DFT results

According to r²SCAN, an ordered alloy with Ti substituting for 1 of 16 Ge atoms in Ge (germanium) in Fd-3m (charge-neutral Ge15Ti cell with F-43m symmetry, under [111] uniaxial tensile stress, remaining stresses zero) has a lateral strain ε_lat parallel to [1-10] at 1% axial extension of -0.2 %, a lateral strain ε_lat parallel to [1-10] at 2.5% axial extension of -0.5 %, a lateral strain ε_lat parallel to [1-10] at 5% axial extension of -1.0 %, a lateral strain ε_lat parallel to [1-10] at 7.5% axial extension of -1.5 %, a lateral strain ε_lat parallel to [1-10] at 10% axial extension of -1.8 % and a lateral strain ε_lat parallel to [1-10] at 12.5% axial extension of -2.2 %.
At the r²SCAN level, an ordered alloy with As substituting for 1 of 32 Si atoms in Si (elemental silicon) in Fd-3m (charge-neutral Si31As cell with I-43m symmetry, under [111] uniaxial tensile stress, remaining stresses zero) (remark: run without spin, though a magnetic state lies lower at the highest stress) shows a lateral strain ε_lat parallel to [1-10] at 1% axial extension of -0.2 %, a lateral strain ε_lat parallel to [1-10] at 2.5% axial extension of -0.5 %, a lateral strain ε_lat parallel to [1-10] at 5% axial extension of -0.9 %, a lateral strain ε_lat parallel to [1-10] at 7.5% axial extension of -1.2 %, a lateral strain ε_lat parallel to [1-10] at 10% axial extension of -1.4 % and a lateral strain ε_lat parallel to [1-10] at 12.5% axial extension of -1.6 %.
At the r²SCAN level, Mo (molybdenum) in Im-3m (relaxed [111] tensile loading at a fixed hydrostatic pressure of −2 GPa, stress and strain measured from equilibrium at that pressure) shows a lateral strain ε_lat normal to the plane containing the load axis and [1-10] at 1% longitudinal tensile strain of -0.3 %, a lateral strain ε_lat normal to the plane containing the load axis and [1-10] at 2.5% longitudinal tensile strain of -0.8 %, a lateral strain ε_lat normal to the plane containing the load axis and [1-10] at 5% longitudinal tensile strain of -1.6 %, a lateral strain ε_lat normal to the plane containing the load axis and [1-10] at 7.5% longitudinal tensile strain of -2.3 %, a lateral strain ε_lat normal to the plane containing the load axis and [1-10] at 10% longitudinal tensile strain of -3.0 % and a lateral strain ε_lat normal to the plane containing the load axis and [1-10] at 12.5% longitudinal tensile strain of -3.6 %.
At the r²SCAN level, GaAs (gallium(III) arsenide) in F-43m (under uniaxial compression along [100], all other stress components relaxed) shows a lateral strain normal to both the load axis and [010] at 12% axial compression of 4.4 %, a lateral strain normal to both the load axis and [010] at 14% axial compression of 5.3 %, a lateral strain normal to both the load axis and [010] at 16% axial compression of 6.2 %, a lateral strain normal to both the load axis and [010] at 18% axial compression of 7.1 %, a lateral strain normal to both the load axis and [010] at 20% axial compression of 8.1 % and a lateral strain normal to both the load axis and [010] at 22% axial compression of 9.1 %.
According to r²SCAN, TaN in P-6m2 (WC-type structure, under a constant hydrostatic pressure of 8 GPa, in tension along [2-1-10], other stresses relaxed, stress and strain counted from the hydrostatic state) has a lateral strain ε_lat parallel to [0001] at 15% axial extension of -1.7 %, a lateral strain ε_lat parallel to [0001] at 17.5% axial extension of -2.0 %, a lateral strain ε_lat parallel to [0001] at 20% axial extension of -2.2 %, a lateral strain ε_lat parallel to [0001] at 22.5% axial extension of -2.5 %, a lateral strain ε_lat parallel to [0001] at 25% axial extension of -2.8 % and a lateral strain ε_lat parallel to [0001] at 26.2% axial extension of -3.0 %.
According to r²SCAN, CaF2 (calcium difluoride) in Fm-3m (C1 (fluorite) structure, fully relaxed tensile deformation in the [110] direction) has a lateral strain ε_lat normal to the plane containing the load axis and [001] at 1% longitudinal tensile strain of -0.5 %, a lateral strain ε_lat normal to the plane containing the load axis and [001] at 2.5% longitudinal tensile strain of -1.1 %, a lateral strain ε_lat normal to the plane containing the load axis and [001] at 5% longitudinal tensile strain of -2.2 %, a lateral strain ε_lat normal to the plane containing the load axis and [001] at 7.5% longitudinal tensile strain of -3.1 % and a lateral strain ε_lat normal to the plane containing the load axis and [001] at 10% longitudinal tensile strain of -4.0 %.
According to r²SCAN, AlN in P63mc (wurtzite structure, in compression along [2-1-10], other stresses relaxed) has a lateral strain normal to both the load axis and [0001] at 12% axial compression of 3.0 % and a lateral strain normal to both the load axis and [0001] at 14% axial compression of 3.5 %.
According to r²SCAN, TiN (titanium mononitride) in Fm-3m (under uniaxial compression along [100], all other stress components relaxed) (remark: past the first instability in r2SCAN) has a lateral strain normal to both the load axis and [010] at 14% axial compression of 3.3 %, a lateral strain normal to both the load axis and [010] at 16% axial compression of 3.9 %, a lateral strain normal to both the load axis and [010] at 18% axial compression of 4.9 %, a lateral strain normal to both the load axis and [010] at 20% axial compression of 5.7 %, a lateral strain normal to both the load axis and [010] at 22% axial compression of 6.5 % and a lateral strain normal to both the load axis and [010] at 24% axial compression of 7.7 %.
According to r²SCAN, an ordered alloy with Fe substituting for 1 of 8 Ga atoms in GaN (gallium(III) nitride) in P63mc (hexagonal wurtzite, P3m1-symmetric Ga7FeN8 cell with no net charge, stretched along [0001], free of lateral and shear stress) has a lateral strain ε_lat normal to the plane containing the load axis and [2-1-10] at 13.9% longitudinal tensile strain of -1.6 %, a lateral strain ε_lat normal to the plane containing the load axis and [2-1-10] at 15% longitudinal tensile strain of -1.5 %, a lateral strain ε_lat normal to the plane containing the load axis and [2-1-10] at 15.6% longitudinal tensile strain of -1.5 %, a lateral strain ε_lat normal to the plane containing the load axis and [2-1-10] at 16.2% longitudinal tensile strain of -1.4 % and a lateral strain ε_lat normal to the plane containing the load axis and [2-1-10] at 17.5% longitudinal tensile strain of -1.2 %.
At the r²SCAN level, NiAl (nickel monoaluminide) in Pm-3m (constant hydrostatic P = 4 GPa, tension ∥ [100], other σ_ij relaxed, σ and ε referenced to the state under P alone) (remark: past the first instability in r2SCAN) shows a lateral strain ε_lat parallel to [010] at 70% axial extension of -12.3 %.
At the r²SCAN level, Al in Fm-3m (in tension along [210], other stresses relaxed) shows a lateral strain ε_lat normal to the plane containing the load axis and [001] at 1% longitudinal tensile strain of -0.3 %, a lateral strain ε_lat normal to the plane containing the load axis and [001] at 2.5% longitudinal tensile strain of -0.6 %, a lateral strain ε_lat normal to the plane containing the load axis and [001] at 5% longitudinal tensile strain of -1.1 %, a lateral strain ε_lat normal to the plane containing the load axis and [001] at 7.5% longitudinal tensile strain of -1.5 %, a lateral strain ε_lat normal to the plane containing the load axis and [001] at 10% longitudinal tensile strain of -1.7 % and a lateral strain ε_lat normal to the plane containing the load axis and [001] at 12.5% longitudinal tensile strain of -1.8 %.
According to r²SCAN, MoSi2 (moly disilicide) in I4/mmm (C11b-type structure, compressive loading in the [001] direction, uniaxial stress state) has a transverse strain along [100] at 12% compressive strain of 2.9 %, a transverse strain along [100] at 14% compressive strain of 3.7 % and a transverse strain along [100] at 16% compressive strain of 4.8 %.
According to r²SCAN, Ta in Im-3m (in tension along [221], other stresses relaxed) (remark: past the first instability in r2SCAN) has a lateral strain ε_lat parallel to [1-10] at 22.5% axial extension of -3.6 %, a lateral strain ε_lat parallel to [1-10] at 25% axial extension of -3.5 %, a lateral strain ε_lat parallel to [1-10] at 27.5% axial extension of -3.5 %, a lateral strain ε_lat parallel to [1-10] at 30% axial extension of -3.2 %, a lateral strain ε_lat parallel to [1-10] at 32.5% axial extension of -2.7 % and a lateral strain ε_lat parallel to [1-10] at 35% axial extension of -2.2 %.
According to r²SCAN, LiTaO3 (lithium metatantalate) in R3c (LiNbO3 prototype, [0001] compression, all other stresses zero) (remark: past the first instability in r2SCAN) has a lateral strain normal to both the load axis and [2-1-10] at 14% axial compression of 4.6 %, a lateral strain normal to both the load axis and [2-1-10] at 16% axial compression of 5.2 %, a lateral strain normal to both the load axis and [2-1-10] at 18% axial compression of 5.8 %, a lateral strain normal to both the load axis and [2-1-10] at 20% axial compression of 6.2 %, a lateral strain normal to both the load axis and [2-1-10] at 22% axial compression of 6.3 % and a lateral strain normal to both the load axis and [2-1-10] at 24% axial compression of 6.1 %.
At the r²SCAN level, MgO in Fm-3m (in tension along [111], other stresses relaxed) shows a lateral strain ε_lat parallel to [1-10] at 1% axial extension of -0.1 %, a lateral strain ε_lat parallel to [1-10] at 2.5% axial extension of -0.3 %, a lateral strain ε_lat parallel to [1-10] at 5% axial extension of -0.5 %, a lateral strain ε_lat parallel to [1-10] at 7.5% axial extension of -0.7 %, a lateral strain ε_lat parallel to [1-10] at 10% axial extension of -0.8 % and a lateral strain ε_lat parallel to [1-10] at 12.5% axial extension of -0.8 %.
According to r²SCAN, Au (gold) in Fm-3m (stretched along [110], otherwise unconstrained) has a lateral strain ε_lat parallel to [001] at 1% axial extension of -0.8 %, a lateral strain ε_lat parallel to [001] at 2.5% axial extension of -2.1 %, a lateral strain ε_lat parallel to [001] at 3.1% axial extension of -2.6 %, a lateral strain ε_lat parallel to [001] at 3.8% axial extension of -3.1 %, a lateral strain ε_lat parallel to [001] at 4.3% axial extension of -3.5 % and a lateral strain ε_lat parallel to [001] at 5% axial extension of -4.1 %.
According to r²SCAN, Ir (iridium) in Fm-3m (stretched along [100], otherwise unconstrained) (remark: past the first instability in r2SCAN) has a lateral strain ε_lat parallel to [010] at 27.5% axial extension of -5.5 % and a lateral strain ε_lat parallel to [010] at 30% axial extension of -5.8 %.
According to r²SCAN, CoSi2 in Fm-3m (fluorite-type structure, under a constant hydrostatic tension of 2 GPa, in tension along [111], other stresses relaxed, stress and strain counted from the hydrostatic state) (remark: the structure may change to another form before the highest stress) has a lateral strain ε_lat normal to the plane containing the load axis and [1-10] at 22.5% longitudinal tensile strain of -4.9 %.
At the r2SCAN+rVV10 level, C (carbon) in P63/mmc (graphite-type structure, uniaxial tension along [10-10], all other stress components relaxed) shows a lateral strain ε_lat parallel to [-12-10] at 15% axial extension of -1.4 %, a lateral strain ε_lat parallel to [-12-10] at 17.5% axial extension of -1.4 %, a lateral strain ε_lat parallel to [-12-10] at 20% axial extension of -1.4 %, a lateral strain ε_lat parallel to [-12-10] at 22.5% axial extension of -1.4 % and a lateral strain ε_lat parallel to [-12-10] at 25% axial extension of -1.0 %.
According to r²SCAN, Rh in Fm-3m (in tension along [111], other stresses relaxed) (remark: run without spin, though a magnetic state lies lower at the highest stress; past the first instability in r2SCAN) has a lateral strain ε_lat normal to the plane containing the load axis and [1-10] at 25% longitudinal tensile strain of -3.2 %.
According to r²SCAN, Si3N4 (trisilicon tetranitride) in P63/m (β-Si3N4 prototype, stretched along [2-1-10] with all other strains free to relax) has a lateral strain ε_lat normal to the plane containing the load axis and [0001] at 23.8% longitudinal tensile strain of -8.3 % and a lateral strain ε_lat normal to the plane containing the load axis and [0001] at 25% longitudinal tensile strain of -8.6 %.
At the r²SCAN level, W in Im-3m (in compression along [100], other stresses relaxed) shows a lateral strain normal to both the load axis and [010] at 0.8% axial compression of 0.2 %, a lateral strain normal to both the load axis and [010] at 2% axial compression of 0.5 %, a lateral strain normal to both the load axis and [010] at 4% axial compression of 1.1 %, a lateral strain normal to both the load axis and [010] at 6% axial compression of 1.8 %, a lateral strain normal to both the load axis and [010] at 8% axial compression of 2.5 % and a lateral strain normal to both the load axis and [010] at 10% axial compression of 3.4 %.
At the r²SCAN level, WSi2 (tungsten silicide) in I4/mmm (C11b phase, under uniaxial tensile stress along [001]) (remark: past the first instability in r2SCAN) shows a lateral strain ε_lat normal to the plane containing the load axis and [100] at 10% longitudinal tensile strain of -1.6 %, a lateral strain ε_lat normal to the plane containing the load axis and [100] at 12.5% longitudinal tensile strain of -1.9 %, a lateral strain ε_lat normal to the plane containing the load axis and [100] at 15% longitudinal tensile strain of -2.3 %, a lateral strain ε_lat normal to the plane containing the load axis and [100] at 17.5% longitudinal tensile strain of -2.6 % and a lateral strain ε_lat normal to the plane containing the load axis and [100] at 20% longitudinal tensile strain of -2.8 %.
At the r²SCAN level, Cu (copper) in Fm-3m (constant hydrostatic P = 4 GPa, tension ∥ [100], other σ_ij relaxed, σ and ε referenced to the state under P alone) shows a lateral strain ε_lat parallel to [010] at 1% axial extension of -0.4 %, a lateral strain ε_lat parallel to [010] at 2.5% axial extension of -1.0 %, a lateral strain ε_lat parallel to [010] at 5% axial extension of -1.9 % and a lateral strain ε_lat parallel to [010] at 7.5% axial extension of -2.6 %.